Computed values

* Ba2SrAs2 [P21/c, #14]: DD-r2SCANH with spin-orbit coupling DD-r2SCANH minimum direct gap minus fundamental gap 0.00 eV
* AlGe2Se [P-3m1]: G0W0 from r2SCAN (with r2SCAN's spin-orbit coupling added) calculated lowest direct energy gap at the G0W0 level including spin–orbit interaction 1.27 eV, calculated difference between the direct and fundamental band gaps (G0W0+SOC) 0.20 eV
* Zr4CdAl3C5Bi2 [P-6m2, #187], (0001) slab: r2SCAN specific surface energy 0.1 J/m^2
* Mg4NbRh4Al [Cmmm]: r2SCAN formation energy from the elements -0.6 eV per atom
* Hf2WC3 [Immm, #71], dilute Cu solute: r2SCAN solution energy of Cu relative to its pure element 2.48 eV, ΔH_sol(Cu) at saturation 2.48 eV, Cu-induced volume change per dopant atom 9.6 Å3, enthalpy of solution at saturation relative to that from the pure element 0.00 eV
* Na2Ta3N4 [P63/mmc, #194]: r2SCAN formation energy from the elements -1.0 eV per atom
* GaAl3Te6 [P1, #1], Be substitutional on Al (Be_Al): the study of a defect (r2SCAN, against HSE06's band edges, with one trapped carrier's self-interaction removed) E_form (mid-gap Fermi level, growth conditions favoring the defect) 0.02 eV
* Fe2PtSi [F-43m, #216]: r2SCAN net spin moment 1.4 μ_B/atom
* Mo3(P2O7)2 [P-1, #2]: r2SCAN+U ρ 3.99 g cm⁻³, decomposition energy ΔE_d (compound minus competing phases) 58 meV atom⁻¹
* TaNi6Te2 [I4mm, #107]: r2SCAN V/N 15 Å³/atom
* Mg2RuCl6 [C2/m, #12]: HSE06 calculated electronic band gap 3.7 eV
* Sr3Cl2F4 [Amm2, #38], (120) slab: r2SCAN+rVV10 (remark: perhaps lowered by a distortion) specific surface energy 0.6 J/m^2
* Na2Ba3O4 [P-3m1, #164]: r2SCAN+rVV10 net spin moment 0.0 μ_B/atom
* SrAl2C2 [P-3m1, #164]: r2SCAN formation energy from the elements -0.2 eV per atom
* AlIrTa2O8 [P-421m]: HSE06 calculated minimum direct band gap 3.05 eV, ρ 9.15 g cm⁻³, decomposition energy ΔE_d (compound minus competing phases) 35 meV atom⁻¹
* Mg4Ru7Ge6 [Im-3m]: r2SCAN formation energy from the elements -0.2 eV per atom